Calculated properties

chalcopyrite AgGaSe2 (I-42d), Ir substituting for Ag, 1 in 8 | HSE06 (remark: doubtful) | net spin moment of the cell 2 μB | largest spin moment on one atom 1.277 μB
MnAt2 (C2/m), neutral At vacancy, 36-atom cell | r²SCAN+rVV10 (remark: doubtful) | net spin moment of the cell 0.167 μB | largest spin moment on one atom 4.626 μB
Sc2GaAlN4 (I-4), neutral Al vacancy, calculated in a cell of 32 atoms | LDA | net spin moment of the cell 1 μB | largest spin moment on one atom 0.248 μB
SnSi6C7 (R3), neutral Si vacancy (site 2 of 2), calculated in a cell of 28 atoms | AK13 | net spin moment of the cell 2 μB | largest spin moment on one atom 0.431 μB